Calculated properties

Ba2AuInO4 (space group #123); r2SCAN meta-GGA; avg. screening shift (O 1s) 1.25 eV
Bi2InO6 (space group #136), element: O; r2SCAN meta-GGA; avg. screening shift (O 1s) 0.02 eV
Li4Al3NbO8 (space group #194), element: O; r2SCAN meta-GGA; avg. screening shift (O 1s) 2.12 eV